Simulation summary

r²SCAN on HSE06 geometries predicts that a Mn-for-In substitution in InP (charge -1, spin 5/2, about Td symmetry, nucleus: In with 4 P at 2.55 to 2.56 Å, 7.22 Å from the atom with the most spin, mean of 12 alike) (remark: the isotropic part lacks core polarization; in a test radical the isotropic part was over 25% off the all-electron value) has an isotropic ¹¹⁵In hyperfine coupling a of 1.29 MHz and an axial ¹¹⁵In hyperfine coupling b (A∥ = a + 2b) of 0.04 MHz.
PBEsol on HSE06 geometries predicts that a Mo-for-In substitution next to a Si-for-In substitution in c-In2O3 (charge +2, spin 1, on the In site with 6 O at a mean 2.19 Å and the In site with 6 O at a mean 2.19 Å, about C1 symmetry, nucleus: In with 6 O at 2.15 to 2.37 Å, 3.3 Å from the atom with the most spin) (remark: the isotropic part lacks core polarization) has an isotropic ¹¹⁵In hyperfine coupling a of 316 MHz and an axial ¹¹⁵In hyperfine coupling b (A∥ = a + 2b) of 1.23 MHz.
HSE06 gives Mg on Zn's site next to W on In's site in InGaZnO4 (space group P2/m) (Ga and Zn ordered in rows, charge +1, spin 1, on the In site with 6 O at a mean 2.19 Å, about C1 symmetry, nucleus: In with 6 O at 2.14 to 2.24 Å, 3.34 Å from the atom with the most spin, mean of 2 alike) (remark: sensitive to the k-mesh; the isotropic part lacks core polarization) an isotropic ¹¹⁵In hyperfine coupling a of 236 MHz and an axial ¹¹⁵In hyperfine coupling b (A∥ = a + 2b) of 2.65 MHz.